Crystal	Symmetry	System	Method	Remark	Result
WNb2CN2 (11-20)	P3m1	d_slab = 7.4 Å	DFT (PBE)	-	density of states within about 0.2 eV of the Fermi level 0.565 states/eV per atom
ZrTi2N3	Immm	(001) surface, 18.6 Å film	DFT (PBE)	-	density of states within about 0.2 eV of the Fermi level 0.439 states/eV per atom
SnGe2	P-3m1	-	AM05	-	density of states within about 0.2 eV of the Fermi level 0.149 states/eV per atom
SnSi2 (110)	I4/mmm	d_slab = 7.1 Å	vdW-DF-cx	doubtful: the k-mesh, or the interpolation on it, may be too coarse	density of states within about 0.2 eV of the Fermi level 0.431 states/eV per atom
FeMnVTi (110)	P4mm	d_slab = 6.1 Å	DFT (PBEsol)	doubtful	density of states within about 0.2 eV of the Fermi level 1.297 states/eV per atom
Sn4As3 (10-11)	R-3m	d_slab = 3.5 Å	DFT (PBEsol)	doubtful	density of states within about 0.2 eV of the Fermi level 0.362 states/eV per atom
α-Cr (110)	-	d_slab = 10.0 Å	optB88-vdW	doubtful	density of states within about 0.2 eV of the Fermi level 0.976 states/eV per atom
Mo2NiB2	Immm	(010) surface, 6.7 Å film	DFT (PBEsol)	-	density of states within about 0.2 eV of the Fermi level 0.461 states/eV per atom
NiFeB2 (010)	Amm2	d_slab = 7.3 Å	DFT (PBE)	-	density of states within about 0.2 eV of the Fermi level 0.560 states/eV per atom; spin polarisation near the Fermi level -14.56 %; largest spin moment on one atom 2.085 μB
nisbite (NiSb2)	-	(010) surface plane, d_slab = 9.6 Å	DFT (PBEsol)	-	density of states within about 0.2 eV of the Fermi level 0.551 states/eV per atom
SnCu2Ag	P21/m	-	WC	-	density of states within about 0.2 eV of the Fermi level 0.284 states/eV per atom
B2 CuY (110)	-	d_slab = 4.8 Å	DFT (PBEsol)	-	density of states within about 0.2 eV of the Fermi level 1.155 states/eV per atom